Task: estimate the r²SCAN result for VNi2Al (space group P4/mmm) (-1% biaxial strain in the (001) plane).
Answer: softest optical mode frequency at q = 0 (negative if unstable) 167.1 cm^-1

Task: estimate the PET-MAD-S 1.6 (machine-learned potential) result for AlRuTa (space group Amm2, no. 38).
Answer: softest optical mode frequency at q = 0 (negative if unstable) 10.75 cm^-1

Q: What does PET-OMat-S (machine-learned potential) give for Dy2MgS3 (space group P-3m1, no. 164)?
A: The softest optical mode frequency at q = 0 (negative if unstable) is 94.16 cm^-1.

Q: What does MACE-MPA-0 (machine-learned potential) give for Zr4N5 (space group C2/m, no. 12)?
A: The softest optical mode frequency at q = 0 (negative if unstable) is 105.3 cm^-1.